Calculated properties

Within hybrid DFT (HSE06), CsPS3 in Immm is found to have an atomic volume of 33.1 Å³/atom.
Within GW (G0W0 from r2SCAN), ZnSiN2 in R3m (at 9 GPa) is found to have a calculated direct band gap of 2.478 eV.
Within DFT (r2SCAN), Ba3Bi2Ca3H3Sb in R32 (at 2 GPa) (remark: without LO-TO splitting) is found to have an ω_max(Γ) of 892 1/cm.
Within DFT (PBEsol), MgTaIrZn in F-43m is found to have an isotropic shear modulus μ (Hill approximation) of 62.63 GPa, a VRH Young's modulus of 168.2 GPa, an elastic stiffness c11 of 213.6 GPa, an elastic stiffness c12 of 160.2 GPa, an elastic stiffness c44 of 109.5 GPa and a Poisson's ratio (Hill) of 0.343.
Al4As3Bi2In in Imm2 was studied in PET-OMAD-S (machine-learned potential), where its isotropic shear modulus μ (Hill approximation) equals 25.79 GPa, its VRH Young's modulus equals 66.47 GPa, its Poisson's ratio (Hill) equals 0.289, its longitudinal sound speed in the polycrystalline material equals 4.060 km s⁻¹, its speed of sound (shear waves, polycrystal) equals 2.213 km s⁻¹ and its Debye characteristic temperature from elastic data equals 244.1 K.
Within DFT (LDA), CdHfN2 in R-3m (remark: without LO-TO splitting) is found to have an ω_max(Γ) of 614 1/cm.
aluminium vanadate (AlVO4) in F-43m (+2% biaxial strain in the (001) plane, other dimensions held) was studied in hybrid DFT (HSE06), where its lowest zone-center optical phonon frequency (negative if imaginary) equals 112.0 1/cm.
Within PBEsol+DMFT, IrMo2Ni in Pmmm is found to have a calculated Eg of 0.00 eV.
Within sX-LDA, CaLi2O4Ti in I-42m is found to have a calculated Eg of 6.47 eV.
Within hybrid DFT (HSE06), RbVTe3 in C2221 is found to have a formation energy of -0.60 eV atom⁻¹.
Within DFT (PBEsol), AlBrHgS in Cm is found to have a formation energy of -0.78 eV atom⁻¹.
Within DFT (r2SCAN), LaPt2Zn3 in P6/mmm is found to have a mean density of states in a window of roughly ±0.2 eV centred on EF of 0.418 states/eV per atom, a direction-averaged ωp of 5.937 eV, a ħω_p,ab of 4.231 eV, an ωp ∥ c of 8.362 eV, a directionally averaged resistivity–mean free path product of 11.53 10⁻¹⁶ Ω m² and a basal-plane ρλ of 19.70 10⁻¹⁶ Ω m².
Within DFT (PBEsol), GePd6Si2 in P-62m is found to have a formation energy of -0.68 eV atom⁻¹.
Ga5N2P3 in R3m was studied in DFT (PBEsol), where its formation energy equals -0.24 eV atom⁻¹.
CoGePt in F-43m was studied in DFT (r2SCAN), where its formation energy equals -0.12 eV atom⁻¹.
Within rev-vdW-DF2, CsK2Br3 in Immm (remark: without LO-TO splitting) is found to have an ω_max(Γ) of 124 1/cm.
Within TPSS, CMoNNb in R3m is found to have an atomic volume of 11.0 Å³/atom.
Within rVV10, I4LiSc in P2/m is found to have a highest Γ-point phonon frequency of the simulation cell of 270.6 1/cm.
Cl3Si in R-3 was studied in rVV10 (remark: without LO-TO splitting), where its ω_max(Γ) equals 590 1/cm.
Within DFT (PBEsol), WHfNbO6 in P1 (on the lattice of WHfTiO6) is found to have a calculated Eg of 0.00 eV.
Within RPA@r2SCAN, AlHO3Sr2 in I4mm is found to have a formation energy of -2.72 eV atom⁻¹.
Within DFT (LDA), Ga2GeNi9 in P-3m1 is found to have a calculated Eg of 0.00 eV.
Bi2GeSe4 in R3m was studied in rVV10 (remark: without LO-TO splitting), where its ω_max(Γ) equals 188 1/cm.
F6PbW in Fm-3m was studied in DFT (LDA), where its formation energy equals -2.51 eV atom⁻¹.